Calculated properties

| compound | symmetry | functional | result |
|---|---|---|---|
| Nb2LiSe4 | P-3m1 | DFT-r2SCAN | elongation of the equilibrium shape 1; flatness of the equilibrium shape 14.205; share of the equilibrium shape on its main form of face 88 % |
| TlTbTe2 | R-3m | r²SCAN+rVV10 | elongation of the equilibrium shape 1; flatness of the equilibrium shape 1.49; mean surface energy of the equilibrium shape 0.42 J/m²; formation energy of a 5 nm particle -1.120 eV per atom; sphericity of the equilibrium shape 0.86 |